compound  space group  theory  reflectivity (450 nm) [%]  reflectivity (550 nm) [%]  reflectivity (633 nm) [%]  reflectivity (650 nm) [%]
In₅Sn  #155  r²SCAN  91  91  91  91